CaMgSF2 in P4mm
functional: DFT-r2SCAN
remark: doubtful
direction-averaged hole mass m<sub>h</sub> (harmonic mean): 0.855 mₑ

Sr2BiSbO6 in R-3
functional: BEEF-vdW
direction-averaged hole mass m<sub>h</sub> (harmonic mean): 1.279 mₑ
Γ-point frequency of the computational cell's topmost phonon branch: 631.7 cm-1

Ca<sub>2</sub>ZrTiN<sub>4</sub> in P4mm
functional: TASK
direction-averaged hole mass m<sub>h</sub> (harmonic mean): 0.618 mₑ

Na<sub>2</sub>HOBr in P2<sub>1</sub>/m
functional: r2SCAN+D3(BJ)
remark: doubtful
direction-averaged hole mass m<sub>h</sub> (harmonic mean): 0.981 mₑ

CsRbAu2Cl2F4 in Cm
functional: MGGAC
remark: doubtful
direction-averaged hole mass m<sub>h</sub> (harmonic mean): 3.214 mₑ

TiSiO<sub>4</sub> in C222<sub>1</sub>
functional: WC
remark: doubtful
direction-averaged hole mass m<sub>h</sub> (harmonic mean): 1.619 mₑ

H<sub>4</sub>SnP<sub>2</sub>F<sub>2</sub> in C2/m
functional: vdW-DF3-opt2
direction-averaged hole mass m<sub>h</sub> (harmonic mean): 0.451 mₑ

TlSbF<sub>6</sub> in C2/m
functional: DFT-PBEsol
direction-averaged hole mass m<sub>h</sub> (harmonic mean): 2.086 mₑ